DFT results

| Formula | Symmetry | Method | Result |
|---|---|---|---|
| GdCu4Ag | F-43m | DFT-r2SCAN | interband ε2 at 3 eV 9.2; interband ε2 at 5 eV 6.9 |
| ZrTiPt | Amm2 | DFT-r2SCAN | net magnetic moment μ 0.00 μB per atom |